Calculated properties

With DFT-PBEsol, we obtain for ZrS (No. 194) (cell parameters taken from TiS) an electronic DOS in a window of about ±0.2 eV centered on the Fermi energy of 0.394 states/eV per atom and an average Fermi velocity of 4.587 10⁵ m/s.

With DFT-PBEsol, we obtain for ordered Si1.5Ge0.5C (No. 44) (-4.5% isotropic strain within the (001) plane) an electronic DOS in a window of about ±0.2 eV centered on the Fermi energy of 0.149 states/eV per atom and a half-trace of the in-plane stress tensor (compression negative) of -14.87 GPa.

With DFT-r2SCAN, we obtain for 4H hexagonal Ag (ε_[1-100] = +0.75%, uniaxial) an electronic DOS in a window of about ±0.2 eV centered on the Fermi energy of 0.259 states/eV per atom and an average Fermi velocity of 14.27 10⁵ m/s.

With DFT (LDA), we obtain for IrPt3Si4 (No. 6) an electronic DOS in a window of about ±0.2 eV centered on the Fermi energy of 0.246 states/eV per atom.

With DFT-r2SCAN, we obtain for PtNi3Si4 (No. 6) (+3% strain along [010], no Poisson relaxation) an electronic DOS in a window of about ±0.2 eV centered on the Fermi energy of 0.278 states/eV per atom.

With DFT-PBE, we obtain for Ag2PtH4 (No. 139) an electronic DOS in a window of about ±0.2 eV centered on the Fermi energy of 0.032 states/eV per atom.

Calculations on RuGe2 (No. 225) with r2SCAN+rVV10 yield an electronic DOS in a window of about ±0.2 eV centered on the Fermi energy of 0.781 states/eV per atom and an average Fermi velocity of 4.754 10⁵ m/s.

Calculations on η-Cu2In with vdW-DF-C09 yield an electronic DOS in a window of about ±0.2 eV centered on the Fermi energy of 0.186 states/eV per atom.

With DFT-r2SCAN, we obtain for Nb2CTi (No. 166) an electronic DOS in a window of about ±0.2 eV centered on the Fermi energy of 0.881 states/eV per atom and an average Fermi velocity of 3.365 10⁵ m/s.

Calculations on NbWS2Se2 (No. 187) (pressurized to 0.5 GPa) with rVV10 yield an electronic DOS in a window of about ±0.2 eV centered on the Fermi energy of 0.489 states/eV per atom.

Calculations on SbNbSe4 (No. 65) (cell parameters taken from SbNbS4) with DFT-r2SCAN yield an electronic DOS in a window of about ±0.2 eV centered on the Fermi energy of 0.420 states/eV per atom.

With DFT-PBE, we obtain for Sn2GeC (No. 115) (pressurized to 6 GPa) an electronic DOS in a window of about ±0.2 eV centered on the Fermi energy of 0.165 states/eV per atom and an average Fermi velocity of 3.889 10⁵ m/s.